Ta solute at the Rh Σ5(310)[001] STGB (fcc) (solute in place of Rh, solute density per area 4.38 nm⁻²) was studied in DFT (r2SCAN), where its shortest Ta-Rh distance equals 2.64 Å, its Bader charge of the Ta solute equals 1.64 e and its expansion normal to the boundary, relative to the clean one equals 0.09 Å.